Compound  Case  Method  Remark  Result
CH3CH2CH3(ads) → CH3CHCH3(ads) + H(ads) on NiSi(111) with mixed Ni/Si termination  -  rev-vdW-DF2  this method missed its lab check  forward activation barrier from the adsorbed reactant 1.11 eV; transition-state energy relative to the gas-phase reactant 0.77 eV
IrO(a) → Ir(a) + O(a) dissociation step on the Ir(211) facet  -  optB88-vdW//rev-vdW-DF2  the same calculation in rev-vdW-DF2 missed its lab check; the barrier may be too low, as DFT didn't follow the whole path  forward activation barrier from the adsorbed reactant 1.09 eV
the reaction Mo(CH2CHCH2)Cp(CO)* → Mo(CH2CHCH2)(CO)* + (Cp)* on Mo(111)  -  optB88-vdW//rev-vdW-DF2  the same calculation in rev-vdW-DF2 missed its lab check; DFT didn't follow the whole path  forward activation barrier from the adsorbed reactant 0.46 eV
dissociation of Mo(NH)Cl4* into MoCl4* and NH* on Mo/N-terminated β-Mo2N(001)  -  optB88-vdW//rev-vdW-DF2  the same calculation in rev-vdW-DF2 missed its lab check  forward activation barrier from the adsorbed reactant 1.08 eV
the reaction TiCpCl2* → TiCl2* + (Cp)* on Si-terminated C49-TiSi2(021) (axes a < c < b)  -  r2SCAN+rVV10//rev-vdW-DF2  the same calculation in rev-vdW-DF2 missed its lab check; the surface itself rearranges; a much lower path may exist; DFT didn't follow the whole path  forward activation barrier from the adsorbed reactant 2.03 eV
reaction iPr-amd* → CH3CH(CH2)NC(CH3)NCH(CH3)CH3* + H* on Al/Co-terminated CoAl(110)  iPr-amd: N,N'-diisopropylacetamidinate  optB88-vdW//rev-vdW-DF2  the same calculation in rev-vdW-DF2 missed its lab check; the program warned about an electronic state  forward activation barrier from the adsorbed reactant 0.47 eV
decomposition of MoOI* into MoO* and I* over the Mo/Si-terminated (110) facet of MoSi2 in its tetragonal phase  -  r2SCAN+rVV10//rev-vdW-DF2  the same calculation in rev-vdW-DF2 missed its lab check; the saddle has no imaginary mode on a rigid slab  forward activation barrier from the adsorbed reactant 1.61 eV
H2(ads) → 2 H(ads) on acac-covered Ru(0001) (2.5 ligands nm⁻²)  1.59 nm² cell, acac: acetylacetonate  rev-vdW-DF2  this method missed its lab check on clean surfaces' barriers  forward activation barrier from the adsorbed reactant 0.01 eV; transition-state energy relative to the separately adsorbed products 0.78 eV; transition-state energy relative to the gas-phase reactant -0.47 eV
the reaction CH3CH* → CH3* + CH* on Al/Ni-terminated NiAl(110)  -  optB88-vdW//rev-vdW-DF2  the same calculation in rev-vdW-DF2 missed its lab check  forward activation barrier from the adsorbed reactant 1.11 eV
elementary step SiFI3* → SiI3* + F* on the Ni-terminated (100) surface of δ-Ni2Si (axes b < a < c)  -  r2SCAN+rVV10//rev-vdW-DF2  the same calculation in rev-vdW-DF2 missed its lab check; only an estimate, as no saddle converged; further bonds break past the saddle  forward activation barrier from the adsorbed reactant 0.47 eV; transition-state energy relative to the gas-phase reactant -1.50 eV
the reaction Co(CH2CHCH2)(CO)3* → Co(CH2CHCH)(CO)3* + H* on Co/Si-terminated CoSi(100)  -  rev-vdW-DF2  this method missed its lab check  forward activation barrier from the adsorbed reactant 0.55 eV; transition-state energy relative to the gas-phase reactant -1.46 eV
the reaction CH3N* → CH2N* + H* on Si-terminated TaSi2(10-12)  -  r2SCAN+rVV10//rev-vdW-DF2  the same calculation in rev-vdW-DF2 missed its lab check; the surface itself rearranges  forward activation barrier from the adsorbed reactant 1.05 eV
reaction SiH3OC(CH3)(CHC(CH3)(O))* → acac* + SiH3* on Sc/Si-terminated ScSi(010) (axes c < a < b)  acac: acetylacetonate  optB88-vdW//rev-vdW-DF2  the same calculation in rev-vdW-DF2 missed its lab check; the program warned about an electronic state; a lower, chelated state may have been missed; it probably has a faster way to split  forward activation barrier from the adsorbed reactant 0.20 eV
reaction Ti(N(CH3)2)2(NH)Cl* → Ti(N(CH3)2)2NCl* + H* on N/Ti-terminated TiN(100)  -  RPBE//rev-vdW-DF2  -  forward activation barrier from the adsorbed reactant 1.64 eV
NbI4* → NbI3* + I* on the Si-terminated NbSi2(10-12) surface  -  optB88-vdW//rev-vdW-DF2  the same calculation in rev-vdW-DF2 missed its lab check; the surface itself rearranges  forward activation barrier from the adsorbed reactant 0.19 eV
the reaction cyclo[CH(SiH3)CHCHCHCH]* → (Cp)* + SiH3* on Si-terminated IrSi(011) (axes b < a < c)  -  rev-vdW-DF2  this method missed its lab check; a much lower path may exist; it probably has a faster way to split  forward activation barrier from the adsorbed reactant 2.03 eV; transition-state energy relative to the gas-phase reactant 0.33 eV
CH3CH2CHCH2* dissociation to CH3CHCHCH2* + H* at the (111) surface of rhodium  -  RPBE//rev-vdW-DF2  -  forward activation barrier from the adsorbed reactant 0.33 eV; transition-state energy relative to the gas-phase reactant 0.26 eV
Si(CH3)(OH)* → SiCH3* + OH* on W(110)  -  r2SCAN+rVV10//rev-vdW-DF2  the same calculation in rev-vdW-DF2 missed its lab check  forward activation barrier from the adsorbed reactant 0.19 eV
the reaction Al(CH3)Cl2* → AlCl2* + CH3* on Al-terminated RuAl(100)  -  r2SCAN+rVV10//rev-vdW-DF2  the same calculation in rev-vdW-DF2 missed its lab check  forward activation barrier from the adsorbed reactant 1.33 eV; transition-state energy relative to the gas-phase reactant -0.99 eV
reaction cyclo[CCHCHCHCH]* → cyclo[CCCHCHCH]* + H* on Al-terminated γ-TiAl(110)  -  rev-vdW-DF2  this method missed its lab check  forward activation barrier from the adsorbed reactant 0.11 eV
CH2OH* → CHOH* + H* on the Si-terminated Mo5Si3(110) surface  -  RPBE//rev-vdW-DF2  the barrier may be too low, as DFT didn't follow the whole path  forward activation barrier from the adsorbed reactant 0.56 eV
cleavage of hydrogen from surface-bound CHNH2, with CNH2 and H both staying adsorbed, on θ-CuAl2(001) terminated by aluminum  -  RPBE//rev-vdW-DF2  -  forward activation barrier from the adsorbed reactant 1.66 eV
surface reaction SiClF2* → SiF2* + Cl* on the Si-terminated PtSi(011) surface (axes b < a < c)  -  optB88-vdW//rev-vdW-DF2  the same calculation in rev-vdW-DF2 missed its lab check  forward activation barrier from the adsorbed reactant 0.39 eV